First-principles data

Calculations on a free-standing (010) slab of polar orthorhombic (Pca21) HfO2 with 6 cation layers (polar axis c, 2×1 cell, bare, doped with 2 La for Hf and 1 O vacancy per 53 Å² cell, dopants in the outermost cation layer at the face with the higher vacuum level before doping) with one-shot HSE06 on r2SCAN+rVV10 orbitals and geometries (remark: the same calculation in r2SCAN+rVV10 missed its lab check; includes a lasting rearrangement of the host; includes the doped film's leaving its phase with the dopants in the middle) yield a ΔE_seg referenced to the film's central layers (negative if exothermic) of -0.262 eV per La.